Computed values

DFT (r2SCAN) gives ScZr₂Sb₂ in P4/mbm a ħω_p (intraband, unscreened) of 1.81 eV, a smallest eigenvalue of the unscreened plasma frequency tensor of 1.35 eV, an energy of the lowest-lying plasmon of 16.69 eV, an absorptance averaged over the solar spectrum in the opaque limit of 48 %, a daylight transmittance of a 10 nm film of 28 % and a width of the hyperbolic frequency range of 0.00 eV.
DFT (r2SCAN) predicts that YScMg₂ in Fm-3m has a ħω_p (intraband, unscreened) of 3.48 eV, a smallest eigenvalue of the unscreened plasma frequency tensor of 3.42 eV, an energy of the lowest-lying plasmon of 11.64 eV, a negative of the ratio of the real to the imaginary part of the permittivity at 633 nm of 0.26, an absorptance averaged over the solar spectrum in the opaque limit of 44 % and a daylight transmittance of a 10 nm film of 31 %.